DFT (PBE) run on Sn₆In₂CuAu in C2 finished: volume = 25.8 Å³ per atom
DFT (PBEsol) run on manganese antimonide in F-43m finished: formation energy = 0.60 eV per atom; vs experiment: MnSb (hexagonal, P63/mmc): formation enthalpy -27.2 kJ/mol, or -0.141 eV/atom (298 K)
DFT (PBE) run on chromium nitride in P6₃/mmc (remark: doubtful) finished: density = 6.752 g/cm³, mean distance to the nearest neighbour = 2.020 Å, lattice constant a = 2.701 Å, lattice constant c = 5.138 Å, mean distance from the Cr site to its 6 nearest neighbours = 2.020 Å; vs experiment: CrN (NaCl type, Fm-3m): density 6.1 g/cm³ (X-ray density, X-ray powder diffraction)
PBEsol+D3 run on orthorhombic magnesium germanium nitride, (001) biaxial strain, ε = -0.75% finished: electron effective mass = 0.24 electron masses